First-principles data

1. ZrCo2Al in Pm-3m: r²SCAN (remark: doubtful) VRH shear modulus G 79.63 GPa, aggregate Young's modulus Y (VRH) 203.2 GPa, highest zone-center phonon frequency of the computed cell 327.2 1/cm, relative energy E_rel (reference: Fm-3m ordering) 114.6 meV/atom, Voigt-Reuss-Hill Poisson ratio ν_VRH 0.276, speed of sound (longitudinal, polycrystalline) 6.064 km/s
2. ScGa3Al2N6 in C222: RS-DDH calculated energy band gap 4.35 eV
3. Ca2Mg2SiGe in Pmc21: r²SCAN median of the energy distribution of optical transitions 2.545 eV
4. Ru4RhNi in P3m1: r²SCAN E_f 0.07 eV atom⁻¹
5. NbF5 in P4/n, at 1.5 GPa: vdW-DF calculated lowest direct bandgap 4.645 eV
6. GdVO4 in I41/amd, +0.5% uniaxial strain along [110]: HSE maximum spin magnetic moment on a single atom 6.844 μ_B
7. TaNbN2 in Imm2, -3% biaxial strain in the (001) plane, other dimensions held: vdW-DF2 effective mass of electrons 0.46 m0
8. AlTeF in P-1: PET-MAD-S 1.6+D3(BJ) (machine-learned potential) E_f -1.85 eV atom⁻¹
9. Sr2ZrNbO6 in C2/m: r²SCAN mean distance d_avg of the 6 nearest atoms from the Nb site 2.025 Å
10. In5AlN6 in Pm: GGA-PBEsol volume per atom 14.6 Å^3/atom
11. NpSe in Fm-3m: r²SCAN volume per atom 25.3 Å^3/atom
12. CaGe2P2 in R-3m, +0.8% biaxial strain in the (0001) plane: GGA-PBEsol volume per atom 20.3 Å^3/atom
13. Be2Si2SbAs3 in C2: HSE onset energy of strong light absorption (abs. coeff. 10/μm) 2.993 eV, reflectivity at 589 nm 29.90 %, refractive index at a wavelength of 589 nm 3.413, imaginary part of the refractive index at 589 nm 0.014, refractive index at a wavelength of 193 nm 1.972, imaginary part of the refractive index at 193 nm 2.902
14. Ti2TaVN2 in P4mm, -1.5% biaxial strain in the (100) plane: DFT-LDA volume per atom 11.2 Å^3/atom
15. C10H12P2O4 in P-1: DSH calculated lowest direct bandgap 6.665 eV
16. PbHg3Te4 in R3m: DFT-LDA calculated energy band gap 0.00 eV
17. ZrNbGaC in P-6m2, P-6m2 order with 33% unlike pairs: r²SCAN a 3.216 Å, lattice parameter c 13.90 Å, ρ_calc 7.093 g/cm3, avg. NN distance rNN 2.398 Å
18. Sr2SeI2 in R-3m: r²SCAN+D3(BJ) bulk modulus B 18 GPa
19. In2B2PSb3 in P-4m2: PET-OMat-S (machine-learned potential) bulk modulus B 64 GPa
20. Ga4B3As7 in R3m, +2% biaxial strain in the (0001) plane: HSE a 3.812 Å, lattice parameter c 64.64 Å, ρ_calc 5.117 g/cm3, avg. NN distance rNN 2.228 Å, minimum first-shell distance around As 2.066 Å, distance from As to its farthest first-shell neighbor 2.450 Å
21. ZrCr6Ge6 in P6/mmm, -2.25% uniaxial strain along [0001]: PET-OMat-S (machine-learned potential) strain energy 7.378 meV/atom, σ (uniaxial, tension positive) -7.763 GPa
22. InSiO3 in P-31m: r²SCAN volume per atom 13.5 Å^3/atom
23. C6N6O3 in P21, +1.5% biaxial strain in the (001) plane: HSE06+D3(BJ) calculated lowest direct bandgap 3.937 eV
24. AlBiSe in Pnma: mBEEF onset energy of strong light absorption (abs. coeff. 10/μm) 2.250 eV, reflectivity at 589 nm 33.35 %, refractive index at a wavelength of 193 nm 1.393, imaginary part of the refractive index at 193 nm 2.000
25. Ni6Ga2Zn in C2/m: r²SCAN+rVV10 calculated energy band gap 0.00 eV
26. TaCu3 in Pmmn: HSE calculated energy band gap 0.00 eV
27. Cu5AgNi2 in I4/mmm: AM05+SOC DOS near EF (about ±0.2 eV) 0.598 states/eV per atom
28. TiAl8 in I4/mmm: EAM (force field) (remark: without LO-TO splitting) highest Γ-point phonon frequency 254 1/cm
29. TlMnOSe in P4/nmm: HSE calculated energy band gap 0.00 eV
30. Rh4Ga3Ge in R3: HSE DOS near EF (about ±0.2 eV) 0.450 states/eV per atom
31. Ba3CaTa4Ir4 in I4mm, +2.4% uniaxial strain along [100]: r²SCAN lattice parameter c 15.39 Å, ρ_calc 10.05 g/cm3, avg. NN distance rNN 2.883 Å, minimum first-shell distance around Ta 2.570 Å, distance from Ta to its farthest first-shell neighbor 2.596 Å, mean lateral strain ε_lat -1.151 %
32. La2Ru2CPb2 in C2/m, at 2 GPa: TASK DOS near EF (about ±0.2 eV) 0.438 states/eV per atom